DFT results

## Cu3SbTe4 (space group I-42m)
r2SCAN+rVV10 results
enthalpy of formation: -0.06 eV atom⁻¹

## CuIrS2 (space group R-3m)
rev-vdW-DF2 results
remark: doubtful: it includes the strain energy of another functional's geometry
enthalpy of formation: -0.36 eV atom⁻¹

## MgRh2Ni (space group I-4m2)
OFR2 results
remark: doubtful: it includes the strain energy of another functional's geometry
enthalpy of formation: -0.13 eV atom⁻¹

## TiAuAl (space group P63/mmc)
r2SCAN+D3(BJ)+SOC results
remark: doubtful: it includes the strain energy of another functional's geometry
enthalpy of formation: -0.58 eV atom⁻¹

## CdGe2O5 (space group P-1)
HSE06 results
enthalpy of formation: -1.57 eV atom⁻¹

## LaSc2Ni (space group P4/mmm)
mBEEF results
remark: doubtful: it includes the strain energy of another functional's geometry
enthalpy of formation: -0.22 eV atom⁻¹

## Zr3Nb2TaGe4 (space group P2/m)
PBEsol results
enthalpy of formation: -0.71 eV atom⁻¹

## PbSO (space group P213)
MS2 results
remark: doubtful: it includes the strain energy of another functional's geometry
enthalpy of formation: -0.35 eV atom⁻¹

## Ga3Al4N7 (space group R-3m)
PET-OMat-S (machine-learned potential) results
enthalpy of formation: -0.73 eV atom⁻¹

## zincblende indium phosphide (space group F-43m)
mBEEF results
remark: doubtful: it includes the strain energy of another functional's geometry
enthalpy of formation: -0.31 eV atom⁻¹
measured: formation enthalpy = -88.7 kJ/mol (298 K)

## MgMoF6 (space group C2/m), 2D form, 1 layer thick
r2SCAN+D3(BJ) results
enthalpy of formation: -3.01 eV atom⁻¹

## lithium carbonate (Li2CO3) (space group P63/mmc)
BLYP results
remark: doubtful: it includes the strain energy of another functional's geometry
enthalpy of formation: -1.85 eV atom⁻¹
measured: Li2CO3 (C2/c): formation enthalpy = -1215.9 kJ/mol (298 K)

## PdPtGe (space group P63mc)
r2SCAN results
enthalpy of formation: -0.48 eV atom⁻¹

## CoMgIn3 (space group Pm-3m)
r2SCAN results
enthalpy of formation: 0.14 eV atom⁻¹

## RbScTe2 (space group R-3m)
r2SCAN results
enthalpy of formation: -1.48 eV atom⁻¹

## Sr4Ag (space group Fdd2)
r2SCAN results
remark: doubtful: it includes the strain energy of another functional's geometry
enthalpy of formation: -0.08 eV atom⁻¹

## HfNbCoGe2 (space group C2/m)
PET-OMat-S (machine-learned potential) results
enthalpy of formation: -0.53 eV atom⁻¹

## TaAt4 (space group C2/m)
optB86b-vdW results
remark: doubtful: it includes the strain energy of another functional's geometry
enthalpy of formation: -0.41 eV atom⁻¹

## Y3RuGa3Ge2 (space group P-62m)
MS-PBEl results
remark: doubtful: it includes the strain energy of another functional's geometry
enthalpy of formation: -0.79 eV atom⁻¹

## Ta4Nb4HfTiC10 (space group P2/m)
r2SCAN results
enthalpy of formation: -0.80 eV atom⁻¹

## Na2LiPSe4 (space group I-4)
HSE06 results
enthalpy of formation: -0.86 eV atom⁻¹

## In4S3Se3 (space group Pm), 2D form, 1 layer thick
r2SCAN+D3(BJ) results
enthalpy of formation: -0.66 eV atom⁻¹

## RuIrCo4 (space group Amm2)
SevenNet-0 (machine-learned potential) results
enthalpy of formation: 0.10 eV atom⁻¹

## LaRhNiP2 (space group P4/nmm)
r2SCAN results
enthalpy of formation: -1.16 eV atom⁻¹

## Sn2Ge8Se3S3Te4 (space group Amm2)
PET-MAD-S 1.6 (machine-learned potential) results
enthalpy of formation: -0.12 eV atom⁻¹

## Ta4W2Mo3 (space group P-3m1)
GAM results
remark: doubtful: it includes the strain energy of another functional's geometry
enthalpy of formation: -0.11 eV atom⁻¹

## TeSO4 (space group Ima2)
WC results
remark: doubtful: it includes the strain energy of another functional's geometry
enthalpy of formation: -1.02 eV atom⁻¹

## MgSn3PbSe5 (space group Cm)
r2SCAN results
enthalpy of formation: -0.64 eV atom⁻¹

## YSc2Ag3S6 (space group P31m)
HSE06 results
enthalpy of formation: -1.47 eV atom⁻¹

## Sr2SnS3 (space group C2/c)
PET-OMat-S (machine-learned potential) results
enthalpy of formation: -1.57 eV atom⁻¹

## BaCaAsF (space group P4/nmm)
PBEsol results
enthalpy of formation: -2.11 eV atom⁻¹

## FeCoPt6Cu8 (space group P-1)
PET-OMat-S (machine-learned potential) results
enthalpy of formation: -0.10 eV atom⁻¹